Calculated properties

r2SCAN+rVV10 gives an isolated Mo adatom at an Bi-alloyed close-packed step edge on Mo(110) (Bi in alternate edge sites) (remark: the adatom is metastable, as it's lower once it enters or rearranges the surface; the slab's magnetism may be an artefact; the added element's arrangement is assumed) a relative energy of the lower-edge step site (terrace = 0) of -0.301 eV.

DFT-PBEsol predicts that a single ruthenium adatom at the Sn-substituted A step (square microfacet) of Ru(0001), Sn in every third edge site (remark: the adatom is metastable, as it's lower once it enters or rearranges the surface; functionals disagree on its spin; the added element's arrangement is assumed) has a relative energy of the lower-edge step site (terrace = 0) of -1.253 eV.